Computed values

Q: What does r2SCAN with a full core hole give for an O atom (neighbours Zn at 1.96 Å (which has 4 O), Zn at 1.98 Å (4 O), In at 2.06 Å (5 O)) in low-density amorphous structure of InGaZnO<sub>4</sub> at 5.53 grams per cubic centimetre (quenched structure 5, no defects, broadening of 1 eV, energy axis shifted so the ZnO peak matches experiment) (remark: not checked against measurements; a learned potential made the glass)?
A: The peak cross-section of the O K-edge absorption (1st of 2 peaks) is 0.78 Mb and the peak cross-section of the O K-edge absorption (2nd of 2 peaks) is 0.65 Mb.